At the LAK ΔSCF on r²SCAN geometries level, an O atom (neighbours Zn at 1.90 Å (which has 4 O), Zn at 1.93 Å (4 O), In at 2.04 Å (4 O); 2.77 Å from the defect) at an O vacancy holding two H (charge 0; as two H on metals; the missing O was bonded to 3 In; nearest metals In at 2.0 Å, In at 2.3 Å, In at 2.8 Å, Zn at 3.5 Å and Zn at 3.6 Å) in amorphous InZnO_x (In/Zn = 1/5) (remark: not checked against measurements; a learned potential made the glass) shows an O 1s core-level shift (CLS) from the mean O binding energy in the pristine film of -0.26 eV.
At the r²SCAN ΔSCF level, an O atom (neighbours Zn at 2.08 Å (which has 4 O), In at 2.08 Å (5 O), In at 2.12 Å (4 O), Ga at 2.12 Å (5 O)) in underdense amorphous InGaZnO₄ of density 4.75 g/cm³ (defect-free, quenched sample 6) (remark: not checked against measurements; a learned potential made the glass) shows an O 1s core-level shift (CLS) from the mean O binding energy in the pristine film of 0.03 eV.
According to r²SCAN ΔSCF, an O atom (neighbours Ga at 1.85 Å (which has 4 O), Ga at 1.86 Å (4 O), Zn at 2.22 Å (4 O), Zn at 2.24 Å (4 O); 2.52 Å from the defect) at an O vacancy holding one H (charge +1; as H on metal; the missing O was bonded to 1 Ga and 3 Zn; nearest metals Ga at 1.7 Å, Zn at 2.1 Å, Zn at 2.1 Å, Zn at 2.3 Å and Ga at 3.0 Å) in amorphous multicomponent oxide with In, Ga and Zn cations in a mole ratio of 1:3:2 (remark: not checked against measurements; a learned potential made the glass; without the cell's charged background, about 0.2 eV higher per unit of positive charge) has an O 1s core-level shift (CLS) from the mean O binding energy in the pristine film of 0.61 eV.
At the LAK ΔSCF on r²SCAN geometries level, an O atom (of a hydroxyl; neighbours Zn at 1.91 Å (which has 4 O), Zn at 2.05 Å (5 O); H at 0.966 Å; 0.97 Å from the defect) at interstitial H (charge -1; as a hydroxyl; nearest metals Zn at 2.5 Å, Zn at 2.6 Å, Ga at 2.9 Å, In at 3.4 Å and Ga at 3.5 Å) in amorphous In-Ga-Zn oxide (In:Ga:Zn = 1:1:2) (remark: a learned potential made the glass; metals trap two of the electrons, and in HSE06 such forms are almost never as stable as charge +1; without the cell's charged background, about 0.2 eV higher per unit of positive charge) shows an O 1s core-level shift (CLS) from the mean O binding energy in the pristine film of 1.50 eV.